Simulation summary

crystal; space group; case; method; remark; energy of substitution [eV]
Cu3P2O8; R3; Si substituting for P (site 2 of 2), 1 in 4; PET-OMat-S+D3(BJ) (machine-learned potential); not the ground state; 0.63